Task: estimate the PBE0-D3(BJ)/SMD//B3LYP-D4 result for the aqueous cleavage of the Si-Ge bond of SiH-Ge at a corner of a ten-atom cage cut from silicon and capped with H, as on a (111) face, with Si elsewhere (a cluster model of SiGe) by water (associative pathway in pure water, 3 extra explicit H2O) (remark: this method missed its lab check; the change with temperature is unreliable; rough, as its top isn't a saddle; ωB97M-V's barriers for Ge and SiGe are far above those from measured etch rates).
Answer: log10 of the Eyring rate per bond in s⁻¹ (80 °C, in pure water) -6.8 and log10 of the Eyring rate per bond in s⁻¹ (160 °C, in pure water) -4.5

Q: What does LC-ωPBE-D3(BJ)/SMD//B3LYP-D4 give for the aqueous cleavage of the Si-O bond of Si(OH)3-OAs(OH)2 (a cluster model of arsenic-doped oxide) by F⁻ with NH4⁺ (reactants plus 3 explicit H2O, preformed etchant complex conc. 1 M, associative mechanism) (remark: this method missed its lab check; the change with temperature is unreliable)?
A: The log10 of the Eyring rate per bond in s⁻¹ (80 °C, 1 mol/L of preassociated etchant) is 3.5.

Q: What does LC-ωPBE-D3(BJ)/SMD//B3LYP-D4 give for the aqueous oxidation of the Si-Ge bond of SiF3-Ge(SiH3)3 (a cluster model of SiGe) by HO2⁻ (3 further explicit waters, etchant at 1 mol/L, multistep oxidation) (remark: this method missed its lab check; the change with temperature is unreliable; ωB97M-V's barriers for Ge and SiGe are far above those from measured etch rates)?
A: The log10 of the Eyring rate per bond in s⁻¹ (80 °C, 1 mol/L of etchant) is 4.1.

Task: estimate the PBE0-D3(BJ)/SMD//B3LYP-D4 result for H3O⁺-mediated Si–O bond hydrolysis in SiF3–OSiH3 (SiO2 cluster model) in aqueous solution (without additional explicit water molecules, etchant 1 mol L⁻¹, associative route) (remark: this method missed its lab check; the change with temperature is unreliable; with so few waters the barrier may be far off).
Answer: log10 of the Eyring rate per bond in s⁻¹ (80 °C, 1 mol/L of etchant) -4.6 and log10 of the Eyring rate per bond in s⁻¹ (160 °C, 1 mol/L of etchant) -2.5

Q: What does r²SCAN-D4/SMD//B3LYP-D4 give for H3PO4-promoted hydrolytic Ge-H bond rupture in the GeH2(SiH3)-H cluster of SiGe in water (extra explicit H2O: 3, etchant: 1 mol/L, pathway: direct, no adduct) (remark: this method missed its lab check; the change with temperature is unreliable; ωB97M-V's barriers for Ge and SiGe are far above those from measured etch rates)?
A: The log10 of the Eyring rate per bond in s⁻¹ (80 °C, 1 mol/L of etchant) is -9.5 and the log10 of the Eyring rate per bond in s⁻¹ (160 °C, 1 mol/L of etchant) is -7.1.

Q: What does ωB97M-V/C-PCM//B3LYP-D4 give for aqueous Zr-O scission with HF2⁻ as the etching species (Zr(OH)3-OZr(OH)3 cluster for ZrO2) (explicit solvation by 6 further H2O, 1 mol dm⁻³ etchant, mechanism in which the metal first coordinates the new ligand) (remark: this method missed its lab check; the change with temperature is unreliable; the metal has fewer neighbors than in many solids, so may react far more easily than its film; the metal may hold too few waters; ωB97M-V's barriers on metals are below measured ones; forms with a further bridge, which can be much lower, were left out)?
A: The log10 of the Eyring rate per bond in s⁻¹ (80 °C, 1 mol/L of etchant) is 4.7.

Q: What does PBE0-D3(BJ)/SMD//B3LYP-D4 give for Hf–N bond cleavage in Hf(OH)3-NHHf(OH)3 (a cluster model of an oxidized hafnium nitride surface) by HF in aqueous solution (explicit solvation by 3 further H2O, 1 mol dm⁻³ etchant, mechanism in which the metal first coordinates the new ligand) (remark: this method missed its lab check; the change with temperature is unreliable; the metal has fewer neighbors than in many solids, so may react far more easily than its film; the metal may hold too few waters; ωB97M-V's barriers on metals are below measured ones; forms with a further bridge, which can be much lower, were left out)?
A: The log10 of the Eyring rate per bond in s⁻¹ (80 °C, 1 mol/L of etchant) is 4.2.

Task: estimate the PBE0-D3(BJ)/SMD//B3LYP-D4 result for Si-H bond oxidation by H2O2 in aqueous solution (Si cluster model SiH(SiH3)2-H) ([etchant] = 1 mol/L, no additional explicit waters, single-step oxidation) (remark: this method missed its lab check; the change with temperature is unreliable; another saddle is lower in this method).
Answer: log10 of the Eyring rate per bond in s⁻¹ (80 °C, 1 mol/L of etchant) -13.0